Compound	Symmetry	Theory	Average nearest-neighbor distance at the 14-coordinate Na site [Å]
NaH2N	Cm	HSE06	2.630